{"compound": "In2AgSb", "space_group": "Amm2", "method": "GGA-PBEsol", "volume [Å³/atom]": 27.9}
{"compound": "cubic Pu4BiP3", "space_group": "#221", "method": "PET-OMat-S (machine-learned potential)", "volume [Å³/atom]": 25.5}
{"compound": "hexagonal Pd2Sn3", "space_group": "#194", "system": "biaxially strained by -4.5% in the (10-10) plane", "method": "SevenNet-l3i5 (machine-learned potential)", "volume [Å³/atom]": 21.9}
{"compound": "Pb2Zr3O8", "space_group": "C2/m", "system": "+1.5% biaxial strain in the (010) plane", "method": "r²SCAN", "volume [Å³/atom]": 16.4}